First-principles data

free pair of neutral manganese and platinum atoms, unrestricted formalism, lowest electronic state obtained
functional: scalar-relativistic r²SCAN
expectation value of S² (1.3 Å apart): 0.75
expectation value of S² (1.4 Å apart): 8.77
expectation value of S² (1.5 Å apart): 8.79
expectation value of S² (1.6 Å apart): 8.80
expectation value of S² (1.8 Å apart): 8.81
expectation value of S² (2 Å apart): 8.83

wurtzite zinc oxide (space group No. 186), Co substituting for Zn ($\mathrm{Co_{Zn}}$), charge +1, spin 2, about Cs symmetry, nucleus: O with 4 Zn at 1.95 to 1.98 Å, 4.96 Å from the atom with the most spin, mean of 6 alike
functional: HSE06
isotropic ¹⁷O hyperfine coupling a: -0.32 MHz
axial ¹⁷O hyperfine coupling b (A∥ = a + 2b): -0.22 MHz
quadrupole coupling eQVzz/h of ¹⁷O: -0.34 MHz
field-gradient asymmetry η: 0.38
net spin on the atom (in its Voronoi cell): 0.003 electrons
net p spin on the atom (in its PAW sphere): 0.003 electrons

hexagonal silicon carbide (SiC) (space group No. 186), 4H phase, compressed in the [0001] direction, lateral and shear stresses relaxed
functional: PBEsol
remark: the structure may change to another form before the highest stress
true compressive stress (at 20% compressive strain): 84.9 GPa
true compressive stress (at 22% compressive strain): 84.6 GPa

gaseous FeBr(CO)2, name: bromodicarbonyliron
functional: binary-encounter-Bethe (BEB) theory on Hartree-Fock orbitals with an ωB97M-V threshold
remark: not checked against measurements; Hartree-Fock's electronic state may differ from DFT's; a ground state's spin is unsure
total electron-impact ionization cross section at 10 eV: 0.142 Å²
total electron-impact ionization cross section at 12 eV: 0.758 Å²
total electron-impact ionization cross section at 15 eV: 2.15 Å²
total electron-impact ionization cross section at 20 eV: 4.24 Å²
total electron-impact ionization cross section at 30 eV: 7.74 Å²
total electron-impact ionization cross section at 50 eV: 10.8 Å²

amorphous indium gallium zinc oxide with In:Ga:Zn = 2:2:1
functional: HSE06
remark: a learned potential made the glass
share of the highest filled state on In: 2 %
share of the highest filled state on Ga: 1 %
share of the highest filled state on Zn: 10 %
share of the highest filled state on O: 86 %

gaseous PdOF⁻, triplet, anion of: fluorooxopalladium
functional: ωB97M-V//ωB97X-D3(BJ)
remark: the singlet is spin-contaminated, so the true gap is probably about twice this
electronic energy of the singlet relative to the triplet: 0.38 eV

hydroxylated monoclinic ZrO2(-111), with 4.5 bridging OH per nm², reaction [C2H5O]* + MoO2Cl2 → Cl* + [C2H5O]MoO2Cl at a full inhibitor layer of ethanol (bound by EtOH + OH* → C2H5O* + H2O; 4.5 per nm²), less one molecule per cell,, 1.33 nm² cell
functional: HSE06-D3(BJ)//r²SCAN+rVV10
remark: not checked against measurements
reaction energy (from the separated reactants to the separated products): -0.33 eV

amorphous SiO2 with 4.1 OH per nm², reaction O-SiHMe2* + H2O → O-SiMe2(OH)* + H2 (co-reactant's ligand exchange; following O-H* + SiH2Me2 → O-SiHMe2* + H2; the grafted Si is bonded to one O of the surface), 1.45 nm² cell
functional: ωB97M-V//r²SCAN+rVV10
remark: not checked against measurements; one patch of a glass that a learned potential made
adsorption energy before reaction (negative if bound): -0.50 eV
reaction energy (from the separated reactants to the separated products): -1.26 eV
reaction energy (from the separated reactants to the separated products, at the best site found): -1.34 eV
reaction energy (from the separated reactants to the adsorbed products, before desorption): -1.31 eV
desorption energy of the gaseous product: 0.05 eV

HfO$_{2}$ (amorphous, 6.7 surface OH per nm²), surface O atom (bonded to 2 Hf, and to B of the adsorbate; 1.6 Å below the adsorbate-free surface's top heavy atom) beside intact adsorbed BCl3, adsorbate coverage of 0.84 per nm²
functional: r²SCAN on r²SCAN+rVV10 geometries
remark: one small patch, and a learned potential made the glass; a bond of the surface opens
Bader charge of O (ground state): -1.50 e
Bader charge of O (with the core hole, counting its charge): -0.89 e

amorphous InGaZnO4 (cooled at 3 K/ps), O atom (bonded to 2 Ga and 2 Zn; 3.98 Å from the defect) at interstitial H (charge -1; as a hydroxyl; nearest metals Ga at 2.3 Å, Ga at 2.5 Å, In at 2.7 Å, In at 2.9 Å and Ga at 2.9 Å)
functional: r2SCAN
remark: not checked against measurements; a learned potential made the glass; it may ionize in a larger cell; metals trap two of the electrons, and in HSE06 such forms are almost never as stable as charge +1; includes a lasting rearrangement of the glass; without the cell's charged background, about 0.2 eV higher per unit of positive charge; with the core hole its sign may differ
initial-state O 1s binding-energy shift (relative to its element's mean in the defect-free film): 0.67 eV
initial-state O 1s binding-energy shift (relative to the same atom without the defect): 0.07 eV

free pair of neutral cadmium and barium atoms, lowest-energy state found, zero impact parameter, as a function of c.m. collision energy
functional: scalar-relativistic ωB97M-V
remark: not checked against measurements
distance of closest approach (at 1 eV): 2.875 Å
distance of closest approach (at 3 eV): 2.395 Å
distance of closest approach (at 10 eV): 1.935 Å
distance of closest approach (at 30 eV): 1.589 Å
distance of closest approach (at 100 eV): 1.257 Å
distance of closest approach (at 300 eV): 0.997 Å

gas-phase SnCl$_{2}$···Al(CH$_{3}$)$_{3}$ adduct formed prior to ligand exchange to Sn(CH$_{3}$)Cl and Al(CH$_{3}$)$_{2}$Cl, multiplicity: singlet
functional: PBE0-D3(BJ)//ωB97X-D3(BJ)
remark: not checked against measurements
enthalpy at 298 K relative to the separated reactants: -24.4 kJ/mol

pristine molybdenum (110) substrate, surface Mo atom (bonded to 10 Mo, and to Cl of the adsorbate; level with the adsorbate-free surface's top heavy atom; one of 4 alike) beside reacted TiCl4 (split into Cl2Ti (on Mo) and 2 × Cl (on Mo)), adsorbate coverage of 0.89 per nm²
functional: PBEsol ΔSCF on r²SCAN+rVV10 geometries
remark: its lab check passed, but had no case like this; other products may be lower
core-level Mo 3d5/2 binding energy (from the Fermi level, calibrated to one measured line): 227.73 eV
core-level Mo 3d5/2 binding-energy shift (relative to the substrate's own line): -0.17 eV

single As_Al defect 4.7 Å beneath the Al-terminated (001) surface of θ-CuAl$_{2}$
functional: RPBE on rescaled rev-vdW-DF2 geometries
remark: the same calculation in rev-vdW-DF2 missed its lab check on pure metals
substitution energy (As taken from gaseous AsH3 minus 3/2 H2, Al returned to solid Al): 0.22 eV

dissociative electron attachment to gas-phase HfH$_{3}$(SH) forming SH⁻ and HfH$_{3}$
functional: ωB97M-V//ωB97X-D3(BJ)
remark: not checked against measurements
thermochemical threshold energy at 0 K: 2.07 eV

a-Al$_{2}$O$_{3}$ with surface OH (rearranged structure) after OH → F exchange at 0.9 sites/nm², reaction OH(surface) + 1/2 F2(g) → F(surface) + 1/2 O2(g) + 1/2 H2(g), 1.11 nm² surface cell
functional: rev-vdW-DF2//r²SCAN+rVV10
remark: not checked against measurements; one patch of a glass that a learned potential made
mean reaction energy (from zero up to this coverage): -0.84 eV

electron-induced heterolytic cleavage CFBrI → CFI⁺ + Br⁻ in the gas phase
functional: r²SCAN-D4//ωB97X-D3(BJ)
remark: not checked against measurements
thermochemical threshold energy at 0 K: 8.07 eV

a-InGaZnO (In:Ga:Zn = 2:1:2), O atom (bonded to 2 In, 1 Ga and 1 Zn; 2.90 Å from the defect) at an O vacancy holding one H (charge +1; as H on metal; the missing O was bonded to 3 In and 1 Ga; nearest metals Ga at 1.8 Å, In at 2.4 Å, In at 2.5 Å, In at 2.5 Å and Ga at 3.6 Å)
functional: r2SCAN
remark: such values missed their lab check; a learned potential made the glass
quadrupole coupling C_Q of ¹⁷O: 2.89 MHz
field-gradient asymmetry η: 0.44

reaction 20 CoSi2(s) + Co(iPr-dad)2(g) → Si3N4(s) + 21 CoSi(s) + 16 SiC(s) + 16 H2(g), iPr-dad: 1,4-diisopropyl-1,4-diazabutadiene
functional: rev-vdW-DF2
remark: this method missed its lab check, putting depositions too far uphill
electronic reaction energy: -11.23 eV
reaction free energy with each gas at 1 bar (200 °C): -21.73 eV
reaction free energy with each gas at 1 bar (300 °C): -23.21 eV
reaction free energy with each gas at 1 bar (400 °C): -24.68 eV

the gas-phase addition MoOCl4 + BCl3 → Mo(BCl2O)Cl5
functional: ωB97X-D3(BJ)
transition-state entropy at 298 K and 1 bar (relative to the separated reactants, singlet path, step 1 of 2): -171.9 J/(mol K)
zero-point contribution to the transition-state enthalpy (relative to the separated reactants, singlet path, step 1 of 2): 1.0 kJ/mol

F on O's site in a stack of orthorhombic Hf0.5Zr0.5O2 between TiN(111) electrodes with 5.6 more O per nm², 7.1 Å from the electrode's outer plane at interface 1, in the orthorhombic Hf0.5Zr0.5O2, at a site bonded to 2 Hf + 1 Zr, 6.3×10¹³ per cm²
functional: r2SCAN
remark: one site in one model; the oxide holds a little charge at the Fermi level
charge state at the electrode's Fermi level: 0.00 e

free pair of neutral silicon and gallium atoms, lowest-energy electronic state found
functional: scalar-relativistic r²SCAN
energy of the next electron configuration found above the lowest (0.3 Å apart): 0.28 eV
energy of the next electron configuration found above the lowest (0.35 Å apart): 0.36 eV
energy of the next electron configuration found above the lowest (0.4 Å apart): 0.12 eV
energy of the next electron configuration found above the lowest (0.8 Å apart): 0.91 eV
energy of the next electron configuration found above the lowest (0.9 Å apart): 0.39 eV
energy of the next electron configuration found above the lowest (1 Å apart): 0.01 eV

reaction C2H4* → 2 CH2* on Si-terminated MnP-type RhSi(011) (axes b < a < c)
functional: rev-vdW-DF2
C-C distance in the transition state (breaking bond): 2.08 Å
magnitude of the transition state's imaginary frequency (rigid slab): 401 cm-1
net Bader charge on the adsorbate in the transition state: -0.85 e
zero-point correction to the forward barrier: -0.08 eV

HfZrO4 (space group Pc), W on Hf's site, net spin 2 μB at charge 0 and 3 μB at charge -1
functional: DD-r²SCAN
remark: the host also self-traps holes; such values missed their lab check
vertical emission energy if radiative (hole capture at charge -1): 3.64 eV